[DFT (LDA)] titanium vanadium silicide Ti2VSi3 in No. 38, -0.5% equibiaxial strain in (010): volume = 13.3 Å³ per atom
[MACE-MPA-0 (machine-learned potential)] Ir3Co4Rh in P4mm: energy of formation = 0.05 eV per atom
[DFT-PBEsol] mercury tungsten nitride Hg3WN4 in No. 121: density of states within about 0.2 eV of the Fermi level = 0.152 states/eV per atom
[PET-MAD-S 1.6 (machine-learned potential)] palladium gold antimonide Pd5AuSb in No. 123: bulk modulus = 144 GPa
[TASK] cobalt aluminum germanide CoAl6Ge2 in No. 189, P-62m-type order, 42% pairs of dissimilar atoms: density of states within about 0.4 eV of the Fermi level = 0.297 states/eV per atom
[DFT-PBEsol] plutonium palladium silicide PuPd2Si2 in No. 139, +2.4% equibiaxial strain in (110), other strain components zero: density of states within about 0.4 eV of the Fermi level = 1.745 states/eV per atom, mean in-plane stress, positive in tension = 7.000 GPa
[DFT (LDA)] C16H11BrO in No. 1 (remark: doubtful): mean electron mass = 5.64 electron masses
[DFT-HSE06] V4Fe2NiPtSn4 in No. 82: calculated band gap = 0.83 eV
[PET-OMat-S (machine-learned potential)] ScTi4Tl5 in P4/mmm: volume = 20.8 Å³ per atom
[MACE-MPA-0 (machine-learned potential)] Co-Pt compound Co2Pt in No. 164, -1% equibiaxial strain in (0001): energy relative to the unstrained cell = 4.096 meV/atom, mean in-plane stress, positive in tension = -5.194 GPa
[DFT-r2SCAN] palladium nickel platinum silicide PdNiPtSi2 in No. 26: lattice constant a = 2.898 Å, lattice constant b = 6.833 Å, lattice constant c = 6.687 Å, density = 10.44 g/cm³, mean distance to the nearest neighbour = 2.403 Å, shortest distance from Si to its first shell of neighbours = 2.384 Å
[SOGGA11] La2Co2PbGe3Si2 in No. 8: density of states within about 0.4 eV of the Fermi level = 0.395 states/eV per atom
[rMS-RPBEl] In3GaS4Te2 in No. 8 (remark: doubtful: so small a gap may close between the k-points): calculated band gap = 0.02 eV
[DFT-PBEsol] FeAgO4 in I-4, +0.8% biaxial strain in the (100) plane: volume = 14.5 Å³ per atom
[DFT-HSE06] lead tin mercury selenide Pb3Sn2HgSe6 in No. 12: energy of formation = -0.44 eV per atom
[rVV10] In7GaSe5S3 in No. 156 (remark: without LO-TO splitting): top optical phonon = 266 cm⁻¹